DFT results

When the 3-layer microtwin on (111) in cubic cadmium(II) telluride [F4̄3m, #216] (upper and lower faces combined) is calculated with HSE06 on r²SCAN geometries (remark: not checked against measurements), the fault energy is 9.1 mJ/m².
We ran DFT-r2SCAN on Pca21-phase ZrO₂ doped with 6.25% Gd and 3.12% Si (cation-site basis) and containing 1.56% compensating O vacancies (O-site basis) (fully relaxed (zero stress), one Zr₂₉Gd₂SiO₆₃ SQS realization, single ferroelectric domain, Voigt axes 1 ∥ long lattice vector and 3 ∥ P counted from fluorite) (remark: not checked against measurements) and found that its piezoelectric constant d31 is -0.2 pm/V, its piezoelectric constant d32 is -2.7 pm/V, its piezoelectric constant d15 is 3.0 pm/V and its piezoelectric constant d24 is 15.2 pm/V.
When the point defect Vac_Ti⁰ in tetragonal TiAlN₂ [I4₁/amd, #141] (reconstructed by a single Al jump (Al site → Ti site), energy of the removed Ti taken from its elemental phase) is calculated with PBEsol on rescaled r²SCAN geometries (remark: not checked against measurements), the defect formation energy is 3.0 eV.
We ran PBE0-D3(BJ)/SMD//B3LYP-D4 on Si–O bond cleavage in Si(OH)₂F-OSi(OH)₃ (a cluster model of SiO₂) by H₂F₃⁻ in aqueous solution (associative pathway, 3 additional explicit waters, etchant concentration 1 mol/L) (remark: this method missed its lab check) and found that its Gibbs energy of the product complex relative to the separated reactants (25 °C) is -8.7 kJ/mol.